First-principles data

| Formula | Space group | Case | Functional | Remark | Result |
|---|---|---|---|---|---|
| MgNi2P2 | I4/mmm, #139 | - | PET-OMat-S (machine-learned potential) | - | formation energy per atom -0.55 eV atom⁻¹ |
| CsK2InCl6 | R3, #146 | biaxial ε_∥ = +2%, (0001) plane | PBEsol | - | energy relative to the unstrained structure 1.983 meV per atom; average of the two in-plane principal stresses (tension taken as positive) 0.465 GPa |
| InGaSSe2 | Cc, #9 | biaxial ε_∥ = -1.5%, (010) plane | HSE06 | - | computed energy gap 2.11 eV |
| Cs4OCl2 | I4/mmm, #139 | - | LDA | - | formation energy per atom -1.91 eV atom⁻¹ |
| La2InCuSi2 | P-6m2 | - | r²SCAN | - | computed energy gap 0.00 eV |
| Ca2CuB | R3m, #160 | - | mBEEF | doubtful | average v_F 3.473 10⁵ m/s |
| KLaTi2O6 | P4/mmm, #123 | - | SevenNet-0 (machine-learned potential) | - | formation energy per atom -3.09 eV atom⁻¹ |
| La3Zn2Sn | P4/mmm | - | PBEsol | - | cell volume per atom 26.5 Å3/atom |
| Lu2AlGaN4 | C2/m, #12 | - | LDA | - | m_h* (harmonic average over directions) 0.447 m_0 |
| SrHfV2O8 | P-3m1, #164 | - | HSE06 | - | computed smallest direct gap 4.793 eV |
| Sc2InAlN4 | Cmmm, #65 | - | M06 | - | computed energy gap 2.80 eV |
| Cs2V2Br5Cl | Amm2, #38 | - | HISS | not the ground state | average electron effective mass 0.85 m_0 |